With r²SCAN, we obtain for W at the Σ9 (221)[1-10] symmetric tilt grain boundary in fcc Rh (one solute atom per 0.87 nm²) (remark: this method missed its lab check) a segregation energy from a substitutional site in bulk Rh (negative if bound) (most stable site) of -0.17 eV.